| Crystal | Space group | System | Functional | Remark | Result |
|---|---|---|---|---|---|
| InS | P6_3/mmc, No. 194 | 2D slab, 3 layers | CHGNet 0.3.0+D3(BJ) (machine-learned potential) | - | energy of cleavage 0.35 J/m^2 |
| GeSc2SeTe3 | Imm2, No. 44 | - | HSEsol | doubtful: the step to a band edge, which was taken from another method's bands, may not hold here | calculated direct gap Eg,dir 0.758 eV |
| InAlNSb | P3m1 | (11-20) surface, 9.7 Å film | DFT-PBE | doubtful: it includes the strain energy of another functional's geometry | surface formation energy 0.11 J/m^2 |
| InBi | - | (100)-oriented film, about 12 Å thick | DFT-PBEsol | doubtful | D(E) averaged from about 0.2 eV below to about 0.2 eV above EF 0.506 states/eV per atom |
| AlGaN2(100) surface | P-4m2, No. 115 | 7.9 Å film | PBE0 | - | calculated band gap 3.81 eV |
| Ga13C2 | - | (0001)-oriented film, about 12 Å thick, with Al for the outermost Ga | revPBE | - | electron affinity χ 3.13 eV |
| W4SSe7 | P3m1 | In substituting for W (site 1 of 4), 1 in 12 | DFT (LDA) | doubtful | total spin magnetic moment of the cell 0.042 Bohr magnetons; largest local spin magnetic moment μ_spin 0.007 Bohr magnetons |
| VPBr | P6_3mc, No. 186 | 2D slab, 2 layers | DFT (LDA) | - | net spin moment 0.07 μB/atom |